DFT results

Ir(111) with a quarter monolayer of O adsorbed at fcc hollows in a (2×2) pattern, surface O atom (bonded to 3 Ir, and to Hf of the adsorbate; 0.1 Å above the adsorbate-free surface's top heavy atom) beside intact adsorbed HfCl4, coverage 0.98 per nm²; PBEsol ΔSCF on r2SCAN+rVV10 geometries (remark: its lab check passed, but had no case like this); O 1s binding energy (referenced to the Fermi level, calibrated to one measured line) 530.77 eV
Pt_5 on fully CH₃-terminated Si(111) (one CH₃ on each top Si atom), lowest form found, unreacted with the surface; r2SCAN+rVV10 (remark: this method missed its lab check; a larger cell may hold a lower, longer shape; includes a reaction with the surface; rests on an intact structure that is metastable against reacting with the surface); average adatom–adatom binding energy per atom of the cluster, isolated-adatom reference (positive = attractive) -0.71 eV; detachment energy of one atom to an isolated adatom -0.11 eV